crystal & symmetry & system & functional & remark & result & expt. \\
\hline
LiIn$_{3}$ & Pm$\bar{3}$m & - & LDA & - & cell volume per atom 21.5 Å^3/atom & - \\
zinc-blende cadmium selenide & F$\bar{4}$3m & - & GGA-PBE & - & directional harmonic mean hole mass ⟨1/m$_{h}$*⟩⁻¹ 0.150 m0 & CdSe (P63mc): hole mass = 0.6 m_e \\
Ru$_{5}$CuAl$_{6}$ & Cmmm & -1.2% uniaxial deformation along [001] & GGA-PBEsol & - & average DOS within approximately ±0.4 eV of the Fermi level 0.496 states/eV per atom; strain energy per atom 1.394 meV atom⁻¹; σ (uniaxial, tension positive) -2.989 GPa & - \\
SiSb2 & Pa-3 & - & PBE+D3 & without LO-TO splitting & highest phonon wavenumber at q = 0 (without LO–TO splitting) 243 cm-1 & - \\